Calculated properties

Nb₆Si₂O₁₁(20-1) (C2/m); r²SCAN; surface energy: 1.05 J m⁻²
Y₂WN₄(010) (Pnma); r²SCAN; surface energy: 1.32 J m⁻²